Calculated properties

PBEsol predicts that Ga3InPb2O8 (R-3m, no. 166) has a hole effective mass (harmonic mean over directions) of 0.934 m₀ and a formation energy referenced to the Fd-3m phases of PbIn2O4 and PbGa2O4 of -15.35 meV/atom.

r2SCAN gives IrTaO4 (C2/m, no. 12) (remark: doubtful) a hole effective mass (harmonic mean over directions) of 0.653 m₀.

LDA predicts that a 2D sheet of Sc2S2BrI (Pmm2, no. 25) (1L) has a hole effective mass (harmonic mean over directions) of 0.336 m₀.

r2SCAN gives MgBeSe2 (I-42d) a hole effective mass (harmonic mean over directions) of 0.573 m₀.

rVV10 predicts that a 2D sheet of CaOCl (C2/m, no. 12) (3L) has a hole effective mass (harmonic mean over directions) of 1.736 m₀.

PBEsol predicts that TaBa2RbO5 (Immm, no. 71) (remark: doubtful) has a hole effective mass (harmonic mean over directions) of 2.811 m₀.

r²SCAN+D3(BJ) gives MoW2SeS3Te2 (Cm, no. 8) a hole effective mass (harmonic mean over directions) of 0.863 m₀ and a formation energy referenced to the Cm phases of W2MoS4Te2 and W2MoSe4Te2 of -6.577 meV/atom.

rVV10 predicts that a 2D sheet of HfSn2F8 (C2/m, no. 12) (1L) (remark: doubtful) has a hole effective mass (harmonic mean over directions) of 1.795 m₀.

mTASK gives hafnium(IV) sulfide (R-3m, no. 166) a hole effective mass (harmonic mean over directions) of 0.422 m₀.

r2SCAN gives InSbS (Cm, no. 8) a hole effective mass (harmonic mean over directions) of 0.544 m₀.

HSE06+D3(BJ) gives a 2D sheet of VMg2I6 (C2/m, no. 12) (2L) a hole effective mass (harmonic mean over directions) of 3.039 m₀ and a highest spin moment of any atom of 2.817 Bohr magnetons.

MS2 predicts that PbIn2HgBr4 (C2/m, no. 12) has a hole effective mass (harmonic mean over directions) of 0.614 m₀.